Calculated properties

an O vacancy near the interface of orthorhombic Hf0.5Zr0.5O2(100) on amorphous Al2O3, 0.1 Å into the orthorhombic Hf0.5Zr0.5O2 from interface 2, at a site bonded to 1 Al + 1 Hf + 1 Zr by TASK (remark: one site in one model; shallow levels aren't counted) → stable charge with the Fermi level at the VBM of orthorhombic Hf0.5Zr0.5O2 2 e, stable charge with the Fermi level at the CBM of orthorhombic Hf0.5Zr0.5O2 0.00 e
an O vacancy with added F near the interface of orthorhombic Hf0.5Zr0.5O2(100) on amorphous SiO2, 1.8 Å into the orthorhombic Hf0.5Zr0.5O2 from interface 1 by r2SCAN meta-GGA (remark: one site in one model; shallow levels aren't counted) → stable charge with the Fermi level at the VBM of orthorhombic Hf0.5Zr0.5O2 1 e, stable charge with the Fermi level at the CBM of orthorhombic Hf0.5Zr0.5O2 0.00 e